{"formula": "gaseous Ru(vtms)(CO)3⁻", "case": "doublet, rearranged, anion of: tricarbonyl(vinyltrimethylsilane)ruthenium", "xc": "ωB97X-D3(BJ)", "shortest Ru-C distance [Å]": 1.869}